First-principles data

orthorhombic Ag2FeVS4 (#38) was studied in TM (remark: not the ground state; doubtful: it includes the strain energy of another functional's geometry), where its formation energy equals -0.3 eV/atom. Within r2SCAN, tetragonal MgRu2Ge2 (#139) is found to have a formation energy of -0.3 eV/atom. Within r2SCAN, tetragonal Zn3SnSe4 (#121) is found to have a formation energy of -0.6 eV/atom. AgBi3S6 (P-1) was studied in HSE06, where its formation energy equals -0.1 eV/atom.